1. Mo(PF₂) on Mo(110): rev-vdW-DF2 (remark: some starts fell apart, so it may be short-lived) shortest Mo-Mo bond length at the adsorbate/surface interface 2.44 angstrom, shortest adsorbate-to-substrate P–Mo bond distance 2.42 angstrom, length of the Mo–P bond in the adsorbed state 2.47 angstrom, d_max(F-P) within the adsorbate 1.66 angstrom
2. Mo(NH)I₂ on β-Mo₂N(001) with both Mo and N atoms in the terminating layer: rev-vdW-DF2 (remark: the program warned about an electronic state; some starts fell apart, so it may be short-lived) shortest Mo-Mo bond length at the adsorbate/surface interface 2.29 angstrom, shortest adsorbate-to-substrate I–Mo bond distance 2.80 angstrom, shortest adsorbate-to-substrate N–Mo bond distance 2.06 angstrom, d_max(Mo-I) within the adsorbate 3.06 angstrom, length of the Mo–N bond in the adsorbed state 1.90 angstrom, length of the N–H bond in the adsorbed state 1.03 angstrom